DFT results

ordered Si<sub>0.5</sub>Ge<sub>0.5</sub> (#44) by PET-OMAD-S (machine-learned potential) -> bulk modulus K 71 GPa
Pb<sub>2</sub>CGe (#186) by PET-OMat-S (machine-learned potential) -> bulk modulus K 46 GPa